Computed values

formula & symmetry & case & method & 600 K Seebeck coefficient when doped to 1e+18 carriers per cubic centimeter [uV/K] & 600 K Seebeck coefficient when doped to 1e+19 carriers per cubic centimeter [uV/K] & 600 K Seebeck coefficient when doped to 1e+20 carriers per cubic centimeter [uV/K] & 600 K Seebeck coefficient when doped to 1e+21 carriers per cubic centimeter [uV/K] \\
\hline
LaBiO3 & Pnma & holes & r2SCAN+SOC & 622 & 424 & 232 & 81 \\